When rhombohedral GaScO3 (R3c) is calculated with HSE06 hybrid DFT (remark: doubtful: it includes the strain energy of another functional's geometry), the energy of mixing from Sc2O3 and Ga2O3 in the R-3c structure is 22.63 meV/atom.